DFT results

1. S diffusion within the Σ5 symmetric tilt grain boundary with (310) boundary plane and [001] tilt axis in fcc Ir: PBEsol (remark: the same calculation in r2SCAN missed its lab check) segregation energy relative to the most stable site in bulk Ir (negative = favourable) -2.04 eV
2. hydrogen diffusion along the coincidence-site-lattice interface between iridium (111) and titanium-terminated TiN(111), 16:13 supercell match, relative rotation 13.9°, with the strain (0.8% and 0.8%) applied to TiN: r²SCAN (remark: this method missed its lab check; an idealized interface) segregation energy relative to the most stable site in bulk Ir (negative = favourable) -0.81 eV